DFT results

We ran PET-OMAD-S (machine-learned potential) on a Nb-for-Zr substitution (NbZr) in ZrPbO3 (No. 74) (1 in 6) and found that its substitutional energy is 2.27 eV.